DFT results

| crystal | symmetry | case | method | remark | result |
|---|---|---|---|---|---|
| orthorhombic NiPdPtFe | Pmmm | -1.5% biaxial strain in the (010) plane | LAK | - | density of states N(E) averaged over approximately EF ± 0.2 eV 0.543 states/eV per atom; average electron speed at the Fermi level 4.201 10⁵ m/s; spin polarization ratio near the Fermi energy -63.93 %; max. atomic spin moment ms 3.467 Bohr magnetons |
| trigonal ordered Sc0.5In0.5N | P3m1 | - | GGA-PBEsol | - | a-axis length 3.536 Å; lattice constant c 5.460 Å; mass density 5.274 g/cm³; mean nearest-neighbor separation 2.111 Å; shortest bond length from N to its first coordination sphere 2.094 Å; d_max from N to its first coordination shell 2.179 Å |
| HfWO5 | Pmn21 | - | MACE-MPA-0 (machine-learned potential) | - | compression modulus 173 GPa |
| monoclinic ordered GeS0.25Se0.5Te0.25 | Pm | - | DFT-LDA | - | hole eff. mass (directional harmonic avg.) 0.303 m_e |
| tetragonal TaTiBa2O6 | P4/mmm | +1% biaxial strain in the (100) plane | PET-OMat-S (machine-learned potential) | - | ΔE vs. the undeformed cell 2.525 meV atom⁻¹; average in-plane normal stress (+ tensile, − compressive) 2.917 GPa |
| orthorhombic GeHfO4 | Cmmm | - | GGA-PBE | without LO-TO splitting | highest optical phonon frequency at Γ 774 1/cm |
| Ge2CO2 | - | sheet, +3% biaxial strain in its plane | PET-MAD-S 1.6 (machine-learned potential) | - | ΔE vs. the undeformed cell 17.74 meV atom⁻¹; average in-plane stress (tensile positive) 4.573 N/m |
| rhombohedral BiSbTe3 | R3m | - | HSE03 | - | calculated Eg^dir 0.315 eV |
| orthorhombic ordered Zr0.2Ti0.8N | Immm | at 1.5 GPa | GGA-PBE | - | calculated VBM–CBM gap 0.00 eV |
| hexagonal Pd5Ni4Co | P-6m2 | on the lattice of CoNi4Cu5 | LDA (VWN) | - | density of states N(E) averaged over approximately EF ± 0.2 eV 1.416 states/eV per atom; spin polarization ratio near the Fermi energy -65.62 %; max. atomic spin moment ms 1.776 Bohr magnetons |
| orthorhombic TiMnO2Br2 | Pmm2 | - | vdW-DF-cx | doubtful: the gap is so narrow that the bands may be inverted | average electron effective mass 1.01 m_e |
| orthorhombic ordered In0.75Ga0.25As0.25Sb0.75 | Pmm2 | - | GGA-PBEsol | - | a-axis length 4.459 Å; cell parameter along the b axis 4.459 Å; lattice constant c 12.64 Å; mass density 5.643 g/cm³; mean nearest-neighbor separation 2.702 Å |